First-principles data

SevenNet-l3i5+D3(BJ) (machine-learned potential) predicts that tausonite (strontium titanium trioxide) (biaxial ε_∥ = -1%, (001) plane) has an energy relative to the unstrained cell of 2.737 meV/atom and a mean in-plane stress, positive in tension of -3.717 GPa.
WC predicts that tetragonal ordered Li3SeCl0.5I0.5 in #123 (remark: doubtful: it includes the strain energy of another functional's geometry) has an energy of formation of -1.23 eV per atom.
optB88-vdW predicts that Pb8S3Se5 in Pm (-1.6% biaxial strain in the (001) plane) has a theoretical band gap of 0.32 eV.
DFT (LDA) gives Ba2Zr2Co3O8 in I4/mmm (remark: doubtful) a largest spin moment on one atom of 1.223 μB.
DFT-PBE gives rhombohedral PtSiCSn in #160 a density of states within about 0.2 eV of the Fermi level of 0.288 states/eV per atom.
DFT-PBEsol predicts that trigonal ordered Sc0.5Al0.5N in #156 (lattice parameters set to InAlN2 values) has a mean electronic relative permittivity of 6.001, a long-wavelength refractive index (mean over directions) of 2.450 and a birefringence (extraordinary less ordinary index) of -0.018.
DFT-PBE predicts that orthorhombic chromium niobium nitride (Cr4NbN5) in #71 has a net moment of 0.98 μB per atom.
r2SCAN+D3(BJ)-ATM gives monoclinic niobium tungsten oxide (Nb3WO8) in #12 a density of states within about 0.4 eV of the Fermi level of 0.426 states/eV per atom.
DFT-PBEsol gives tetragonal Li4AsH in #88 (under uniaxial strain of -2.25% in the [001] direction, other dimensions fixed) a mean distance to the nearest neighbour of 1.962 Å, a shortest distance from H to its first shell of neighbours of 1.852 Å and a longest distance from H to its first shell of neighbours of 1.852 Å.
DFT (LDA) predicts that monoclinic AgAsO2 in #5 (+0.5% axial strain in the [001] direction) has a theoretical band gap of 2.22 eV.
DFT-PBEsol gives defect chalcopyrite mercury selenogallate in #82 (biaxial ε_∥ = -3%, (110) plane) a mean electron mass of 0.10 electron masses.
SevenNet-0 (machine-learned potential) gives cubic Au-Pb compound Au2Pb in #227 (biaxial ε_∥ = +1.2%, (110) plane) an energy relative to the unstrained cell of 1.200 meV/atom and a mean in-plane stress, positive in tension of 0.732 GPa.
DFT-PBEsol gives ReRu2Si in Fm-3m a density of 12.78 g/cm³, a mean distance to the nearest neighbour of 2.600 Å, a lattice constant a of 6.004 Å and a mean distance from the Re site to its 8 nearest neighbours of 2.600 Å.
PET-MAD-S 1.6 (machine-learned potential) gives monoclinic ordered Cs0.5Na1.5Se3 in #8 a lowest optical phonon at the zone centre (negative if imaginary) of 30.60 cm⁻¹.
DFT (LDA) gives cubic BP (boron monophosphide) in #225 a density of states within about 0.2 eV of the Fermi level of 0.380 states/eV per atom and a mean Fermi velocity of 10.81 10⁵ m/s.
DFT (LDA) gives trigonal ordered In0.75Ga0.25Se0.75S0.25 in #156 (at 8 GPa) a volume of 22.2 Å³ per atom.
DFT-r2SCAN gives orthorhombic yttrium vanadium oxide (Y3VO7) in #20 a largest spin moment on one atom of 0.000 μB.
DFT-PBE predicts that hexagonal Co-Ag compound CoAg in #187 has an energy of formation of 0.49 eV per atom.
RPBE+D3 predicts that Mg2Hg4Se3Te3 in P3m1 has an energy of formation of -0.32 eV per atom.
DFT-PBEsol predicts that PdFe in P-6m2 (on the lattice of CoFe) has a resistivity times mean free path, ρλ (mean over directions) of 4.176 10⁻¹⁶ Ω m², a resistivity times mean free path, ρλ (in the basal plane) of 4.059 10⁻¹⁶ Ω m² and a resistivity times mean free path, ρλ (along c) of 4.433 10⁻¹⁶ Ω m².
DFT-PBEsol gives orthorhombic Bi2WO6 (bismuth tungsten oxide) in #64 (+2% axial strain in the [001] direction) a longest distance from O to its first shell of neighbours of 2.366 Å and a mean transverse strain of -0.791 %.
revTPSS gives trigonal Sn5SiC6 in #157 (remark: doubtful: it includes the strain energy of another functional's geometry) an energy of formation of 0.53 eV per atom.
DFT-PBEsol predicts that tetragonal V2O2Se in #109 (at 1.5 GPa) has a change in volume of -3.200 %.
PET-OMat-S (machine-learned potential) gives hexagonal ordered Ru2Ge0.5Si0.5 in #187 an elastic constant C11 of 185.1 GPa, an elastic constant C12 of 336.5 GPa, an elastic constant C13 of 184.1 GPa, an elastic constant C33 of 317.9 GPa and an elastic constant C44 of 23.77 GPa.
In the lab, unstrained CaCl2 (Pnnm) shows a band gap of 10.5 eV (single crystal, XPS and quantum yield). MS2 gives orthorhombic CaCl2 in Pnnm (-1% biaxial strain in the (100) plane) a theoretical smallest direct gap of 6.058 eV.
DFT-PBEsol predicts that tetragonal InSi2PO8 in #119 has an energy of formation of -1.76 eV per atom.
PET-OMat-S (machine-learned potential) gives orthorhombic ordered Ta0.5Nb0.5C in #25 a shear modulus (Hill average) of 103.4 GPa, a Young's modulus (Hill average) of 275.0 GPa, a Poisson's ratio (Hill average) of 0.330, a longitudinal speed of sound in a polycrystal of 6.204 km/s, a transverse speed of sound in a polycrystal of 3.124 km/s and an elastic Debye temperature of 459.8 K.
DFT-PBEsol predicts that WC-type MoN in P-6m2 (+1.6% biaxial strain in the (0001) plane) (remark: without LO-TO splitting) has a top optical phonon of 497 cm⁻¹.
Stillinger-Weber (force field) gives trigonal cadmium mercury telluride (Cd5HgTe6) in #156 a volume of 33.9 Å³ per atom.
DFT-PBEsol gives L10 NiFe in P4/mmm (at 10 GPa) a lowest optical phonon at the zone centre (negative if imaginary) of 228.6 cm⁻¹.
DFT-PBE gives tetragonal ordered Sn0.5Si0.5O2 in #119 an elastic constant C13 of 125.5 GPa, an elastic constant C33 of 261.2 GPa, an elastic constant C44 of 70.12 GPa, a Poisson's ratio (Hill average) of 0.317, a longitudinal speed of sound in a polycrystal of 7.044 km/s and a transverse speed of sound in a polycrystal of 3.649 km/s.
PBE0@PBE predicts that a sheet of GeSb2SeTe3 (-1% uniaxial strain along a shortest lattice vector) (remark: doubtful) has an electron affinity of 4.71 eV.